| compound | symmetry | system | method | remark | result | experiment |
|---|---|---|---|---|---|---|
| Ca2N3P | Cmce | (001) slab, 16.8 Å film | HISS | - | calculated band gap 3.97 eV | - |
| Sc3Sn2Zr | P-4m2 | - | HSE06 | doubtful: the average over energy may be far from the value at the Fermi level itself, and can even change the other way | density of states within about 0.4 eV of the Fermi level 0.549 states/eV per atom | - |
| Cd5S3Se3Zn | P3m1 | neutral vacant cadmium site (VCd) (site 2 of 5), 36-atom cell | r2SCAN | - | mean outward shift of the defect site's first shell of neighbours -0.214 Å; largest shift of a host atom 0.225 Å | - |
| PtSiY2 | Amm2 | - | PET-OMAD-S (machine-learned potential) | without LO-TO splitting | top optical phonon 297 cm⁻¹ | - |
| CaZnIn | P31m | Ga substituting for Zn, 1 in 9 | r2SCAN | - | lattice constant a 7.417 Å; lattice constant c 4.528 Å; mean distance from the doped site to its 6 nearest neighbours 2.976 Å; change in volume per atom 0.114 % | - |
| O3V2 | C2/m | (100) slab, 5.0 Å film | r2SCAN | - | work function 4.44 eV | O3V2 (R-3c): work function 4.9 eV (photoemission spectroscopy) |
| Y4ZnSe3 | I4/mmm | neutral Y vacancy (next to 5 Se and 1 Zn), 32-atom cell | SCAN+rVV10 | - | density of states within about 0.4 eV of the Fermi level 0.500 states/eV per atom | - |
| FInS4Sb2 | - | magnesium substitutional on antimony (MgSb) (5-fold site) in a sheet, 1 in 8 | r²SCAN+D3(BJ)-ATM | - | substitution energy -1.58 eV | - |
| AlGa5N3Sb3 | Cm | neutral oxygen interstitial (O_i), 36-atom cell, from the pure elements | LAK | doubtful: it includes the strain energy of another functional's geometry | defect formation energy -2.78 eV | - |
| CoIrSiTi | F-43m | - | r²SCAN-L | not the ground state | largest spin moment on one atom 1.526 μB | - |
| Au7Pd3 | C2/m | neutral vacant palladium site (VPd) (next to 12 Au), 30-atom cell | PBEsol | - | density of states within about 0.4 eV of the Fermi level 0.401 states/eV per atom | - |
| HgSeTe4Zn4 | Cm | (010) slab, 4.3 Å film | HSE06 | - | ionization potential 5.94 eV | - |